crystal, space group, method, remark, enthalpy of formation [eV per atom], experiment
ordered Sn0.625Ge0.375O, Cm, r2SCAN, doubtful: it includes the strain energy of another functional's geometry, -1.23, -
AlGa3P2Sb2, Cm, PBE, doubtful: it includes the strain energy of another functional's geometry, -0.01, -
B20 CoSi, P213, PBE, -, -0.61, formation enthalpy -100.5 kJ/mol (cubic)
V2NiNbSi4, Pmm2, r2SCAN, doubtful: it includes the strain energy of another functional's geometry, -0.31, -
beta-Sn2Hg3K2S8, -, r2SCAN+D3(BJ), -, -0.71, -
Y2SiWO8, I-4, PBEsol, -, -3.08, -
VLi2O3, Cc, PBEsol, doubtful: it includes the strain energy of another functional's geometry, -2.35, -
In2AgKS4, I-4, LDA, doubtful: it includes the strain energy of another functional's geometry, -0.66, -
BaSb2, P2_1/m, PBEsol, -, -0.81, -
CuNa2LiSe2, P-6m2, LDA, doubtful: it includes the strain energy of another functional's geometry, -0.87, -
ordered Li2Se0.25S0.75, Pm-3m, AM05, -, -1.29, -
SnGa, P63mc, PBE, -, 0.15, -
Cd2CrMoO8, I-4m2, MS2, doubtful: it includes the strain energy of another functional's geometry, -1.56, -
CrCoCl3Br3, R3, LDA, doubtful: it includes the strain energy of another functional's geometry, -0.95, -
GaScO3, R-3, SevenNet-0 (machine-learned potential), -, -2.69, -
Li2C3, C2/m, rev-vdW-DF2, doubtful: it includes the strain energy of another functional's geometry, 0.25, -